1. Zr3TiS8, P substituting for S (next to 1 Ti and 2 Zr) in a sheet, 1 in 24: BEEF-vdW (remark: doubtful) WF 6.69 eV
2. ScFeGa3 [Pm-3m], Si substituting for Ga (10-fold site), 1 in 18: PBEsol+DMFT maximum long-time d-shell magnetic moment in the paramagnetic phase 0.586 μB, max. d-shell μ_inst 1.831 μB
3. Cr16Si2Al9 [C2/m], close pair: PET-MAD-S 1.6 (machine-learned potential) pair interaction energy (negative = attractive) 0.315 eV
4. Pb₃Sn₂Se₄Te [Cm, No. 8], Ga substituting for Pb (Ga_Pb) (site 1 of 3), 1 of 9 replaced: GGA-PBEsol calculated energy gap between occupied and unoccupied states 0.000 eV